DFT results

| compound | symmetry | method | cell volume per atom [A^3/atom] |
|---|---|---|---|
| LiCuC<sub>2</sub> | No. 123 | r²SCAN+SOC | 13.7 |